(110) surface of molybdenum, initially bare, with 28.6 hydrogen atoms added per square nanometer, recoil ejection of H from the surface, PKA: outermost H with 1 H–Mo bond to the surface, E_PKA = 2.838 eV, direction: outward normal, cell: 0.84 nm², temperature: 0 K, one trajectory
functional: r²SCAN molecular dynamics
instantaneous restoring force experienced by H at time 2.45 fs: 2.47 eV/Å
instantaneous restoring force experienced by H at time 5.79 fs: 1.45 eV/Å
instantaneous restoring force experienced by H at time 10.91 fs: 0.54 eV/Å
instantaneous restoring force experienced by H at time 18.14 fs: 0.19 eV/Å
instantaneous restoring force experienced by H at time 28.68 fs: 0.05 eV/Å
instantaneous restoring force experienced by H at time 40.38 fs: 0.02 eV/Å